{"compound": "Ge vacancy near the interface between SiO2 and relaxed Si0.25Ge0.75(001)", "system": "Si0.25Ge0.75 side of interface 2, d = 2.1 Å, NN = 2 Ge + 2 Si", "method": "HISS", "remark": "one site in one model; one charge is only metastable; not converged with the cell's size; the same calculation in HSE06 missed its lab check", "+1/0 CTL relative to the Si0.25Ge0.75 VBM [eV]": -0.04}